Calculated properties

With r2SCAN, we obtain for Ca2Ni2Ga in Immm a reflectance (450 nm) of 46 %, a reflectance (550 nm) of 57 %, a reflectance (633 nm) of 56 % and a reflectance (650 nm) of 56 %.
With r2SCAN, we obtain for cubic NbCoIrZn in F-43m, no. 216 a reflectance (450 nm) of 56 %, a reflectance (550 nm) of 51 %, a reflectance (633 nm) of 52 % and a reflectance (650 nm) of 52 %.
With r2SCAN, we obtain for hexagonal Y$_4$InC$_2$S in P-6m2, no. 187 a reflectance (450 nm) of 26 %, a reflectance (550 nm) of 36 %, a reflectance (633 nm) of 40 % and a reflectance (650 nm) of 41 %.
Calculations on tetragonal Ca$_4$Cd$_3$In in I4/mmm, no. 139 with r2SCAN yield a reflectance (450 nm) of 59 %, a reflectance (550 nm) of 53 %, a reflectance (633 nm) of 46 % and a reflectance (650 nm) of 48 %.
Calculations on tetragonal Ba$_2$Rh$_3$IrSn$_4$ in P-4m2, no. 115 with r2SCAN yield a reflectance (450 nm) of 46 %, a reflectance (550 nm) of 56 %, a reflectance (633 nm) of 51 % and a reflectance (650 nm) of 51 %.
With r2SCAN, we obtain for tetragonal HfPt$_2$Ag in I4/mmm, no. 139 a reflectance (450 nm) of 53 %, a reflectance (550 nm) of 51 %, a reflectance (633 nm) of 52 % and a reflectance (650 nm) of 53 %.
Calculations on La3Rh4Zn7 in C2/m with r2SCAN yield a reflectance (450 nm) of 55 %, a reflectance (550 nm) of 56 %, a reflectance (633 nm) of 56 % and a reflectance (650 nm) of 57 %.
With r2SCAN, we obtain for monoclinic LaMg$_2$Ni$_2$ in C2/m, no. 12 a reflectance (450 nm) of 53 %, a reflectance (550 nm) of 57 %, a reflectance (633 nm) of 59 % and a reflectance (650 nm) of 60 %.
With r2SCAN, we obtain for Y2MgIr3Si4 in P-4m2 a reflectance (450 nm) of 38 %, a reflectance (550 nm) of 48 %, a reflectance (633 nm) of 54 % and a reflectance (650 nm) of 55 %.
With r2SCAN, we obtain for monoclinic Au$_5$Zn$_2$Al$_2$ in C2/m, no. 12 a reflectance (450 nm) of 72 %, a reflectance (550 nm) of 72 %, a reflectance (633 nm) of 73 % and a reflectance (650 nm) of 73 %.
With r2SCAN, we obtain for tetragonal CaPt$_2$Sn$_2$ in P4/nmm, no. 129 a reflectance (450 nm) of 47 %, a reflectance (550 nm) of 64 %, a reflectance (633 nm) of 66 % and a reflectance (650 nm) of 67 %.
With r2SCAN, we obtain for VFe3 in Fm-3m a reflectance (450 nm) of 52 %, a reflectance (550 nm) of 57 %, a reflectance (633 nm) of 50 % and a reflectance (650 nm) of 49 %.